Computed values

HSE06 run on interstitial O near the interface of amorphous La2O3 on amorphous SiO2, 3.2 Å into the amorphous La2O3 from interface 1, bonded to 4 La + 1 O at charge +2, bonded to 4 La at charge -2 (remark: one site in one model; the defect moves or rebonds away from this site; this method missed its lab check) finished: Fermi contact coupling of 17O at the atom carrying the most spin, charge state +1 = -77.0 MHz
HSE06+D3(BJ) run on interstitial O near the interface of amorphous HfO2 on monolayer WS2, 0.3 Å into the monolayer WS2 from interface 1, bonded to 3 Hf at charge +1, bonded to 3 Hf at charge -2 (remark: one site in one model; its depth differs with its charge; this method missed its lab check) finished: Fermi contact coupling of 17O at the atom carrying the most spin, charge state -1 = -49.5 MHz